{"formula": "methyl-functionalized amorphous SiO2 (model of SiOCH) with 2.8 Si-CH3/nm² and 1.4 OH/nm²", "case": "reaction O-H* + Ru(C6H6)(chd) → O-Ru(C6H6)(chd·H)* (Ru(C6H6)(chd) = (benzene)(1,3-cyclohexadiene)ruthenium) at a full inhibitor layer of bis(dimethylamino)dimethylsilane (bound by SiMe2(NMe2)2 + H* → SiC4H12N* + C2H7N; 0.7 per nm²), A = 1.45 nm², P = 10 Pa", "xc": "transition-state theory on HSE06-D3(BJ)//r2SCAN+rVV10", "remark": "not checked against measurements; a spectator ligand has slipped on or left its metal; one patch of a glass that a learned potential made; the slab may have a lower form; with estimated vibrations", "activation energy for reaction out of the adsorbed state from the Arrhenius equation at 250 °C [eV]": 2.26, "log10[k(250 °C)/s⁻¹] for the adsorbed precursor state reacting": -10.2, "base-10 logarithm of the reverse rate coefficient in s⁻¹ at 250 °C": -1.9, "log10 γ (γ = reaction probability per collision) at 250 °C": -21.8}